Computed values

1. trigonal GeMgNP (space group P3m1, trigonal), uniaxially strained by +1% along [11-20]: LAK effective mass of electrons 0.33 m_e